First-principles data

At the r2SCAN level, Zr9TiIn2 (P4/mmm) shows a modulus of the indium nuclear quadrupole coupling e²Qq/h of 48.1 MHz and a highest-frequency In NQR line of 8.01 MHz.
According to r2SCAN, B₂CuZr₂ (Cmmm, #65) has a modulus of the copper nuclear quadrupole coupling e²Qq/h of 19.0 MHz, a highest-frequency Cu NQR line of 9.70 MHz, a principal component of the electric field gradient at the boron site of 0.51 ×10²¹ V/m², a B quadrupolar asymmetry parameter ηQ of 0.41, a modulus of the boron nuclear quadrupole coupling e²Qq/h of 0.499 MHz and a highest-frequency B NQR line of 0.256 MHz.
According to r2SCAN, F₈HfLi₂Sr (I-4, #82) has a modulus of the hafnium nuclear quadrupole coupling e²Qq/h of 149 MHz and a highest-frequency Hf NQR line of 31.9 MHz.
According to r²SCAN+rVV10, Al₂GeHgI₈ (C2/m, #12) has a modulus of the germanium nuclear quadrupole coupling e²Qq/h of 1.31 MHz and a highest-frequency Ge NQR line of 0.219 MHz.
According to r2SCAN, Ga₂LaMg₅ (Immm, #71) has a modulus of the gallium nuclear quadrupole coupling e²Qq/h of 5.57 MHz and a highest-frequency Ga NQR line of 2.79 MHz.
According to r2SCAN, BiLiMg₂Na₂O₆ (C2/m, #12) has a modulus of the lithium nuclear quadrupole coupling e²Qq/h of 0.060 MHz, a highest-frequency Li NQR line of 0.033 MHz, a principal component of the electric field gradient at the bismuth site of 9.30 ×10²¹ V/m², a Bi quadrupolar asymmetry parameter ηQ of 0.03, a modulus of the bismuth nuclear quadrupole coupling e²Qq/h of 94.9 MHz and a highest-frequency Bi NQR line of 15.8 MHz.
At the r²SCAN+rVV10 level, BrNSr₂ (P6₃/mmc, #194) shows a modulus of the nitrogen nuclear quadrupole coupling e²Qq/h of 0.562 MHz, a highest-frequency N NQR line of 0.421 MHz, a principal component of the electric field gradient at the bromine site of 6.88 ×10²¹ V/m², a Br quadrupolar asymmetry parameter ηQ of 0.00, a modulus of the bromine nuclear quadrupole coupling e²Qq/h of 51.4 MHz and a highest-frequency Br NQR line of 25.7 MHz.
At the r²SCAN+rVV10 level, S₃SrTh (Pnma, #62) shows a modulus of the thorium nuclear quadrupole coupling e²Qq/h of 805 MHz and a highest-frequency Th NQR line of 238 MHz.
According to r²SCAN+U, Ni₂O₇Sc₂ (Fd-3m, #227) has a modulus of the scandium nuclear quadrupole coupling e²Qq/h of 25.4 MHz and a highest-frequency Sc NQR line of 5.44 MHz.
At the r2SCAN level, SrAl2S4 (Cccm) shows a modulus of the aluminum nuclear quadrupole coupling e²Qq/h of 4.53 MHz and a highest-frequency Al NQR line of 1.34 MHz.
At the r²SCAN+U level, F₁₂K₃Mn₄ (Im-3m, #229) shows a modulus of the manganese nuclear quadrupole coupling e²Qq/h of 7.53 MHz, a highest-frequency Mn NQR line of 2.26 MHz, a principal component of the electric field gradient at the fluorine site of 8.71 ×10²¹ V/m² and a F quadrupolar asymmetry parameter ηQ of 0.10.
At the r²SCAN+rVV10 level, CuMnSeTe (R3m, #160) shows a modulus of the manganese nuclear quadrupole coupling e²Qq/h of 11.5 MHz, a highest-frequency Mn NQR line of 3.45 MHz, a principal component of the electric field gradient at the tellurium site of -14.5 ×10²¹ V/m², a Te quadrupolar asymmetry parameter ηQ of 0.32, a principal component of the electric field gradient at the selenium site of 4.66 ×10²¹ V/m² and a Se quadrupolar asymmetry parameter ηQ of 0.29.